Within r2SCAN, Au at the Pt position (Au_Pt) in Ni5PtMn2 in No. 55 (1/4 substitution) is found to have a lattice parameter a of 5.137 Å, a lattice constant b of 10.28 Å, a cell length c of 3.623 Å, an average bond length at the dopant site (12 nearest neighbors) of 2.614 Å and a volume change per atom of 0.461 %.